Compound	Symmetry	Theory	Mean La–neighbor distance (12 nearest neighbors) [angstrom]
Sr3LaSi8	C222	DFT-LDA	3.222